DFT results

Yb2O3 (Ia-3) / r²SCAN / effective density of states for holes at T = 300 K 3.6e+20 cm⁻³ / splitting between the top valence band and the next same-spin band 0.00 eV / energy separation between the spin-up and spin-down valence-band maxima 0.14 eV
K4CaPu3O12 (Im-3m, No. 229) / r²SCAN / effective density of states for holes at T = 300 K 3.4e+19 cm⁻³ / splitting between the top valence band and the next same-spin band 0.26 eV / energy separation between the spin-up and spin-down valence-band maxima 1.37 eV